First-principles data

We ran r2SCAN+rVV10 on a parallel bilayer of CdCl2 on GaSe with its upper layer shifted 1/6 of the cell's long diagonal from AbbA AbC stacking (letters read from the bottom, capitals for anions, all layers strained to one lattice, AbbA BcA stacking at 1/3) (remark: not checked against measurements) and found that its energy difference from the AbbA BcA-stacked bilayer is 37.63 meV per unit cell, its perpendicular distance between facing atomic planes of neighbouring layers is 3.542 angstrom and its potential step (top vacuum minus bottom vacuum) is 28.5 mV.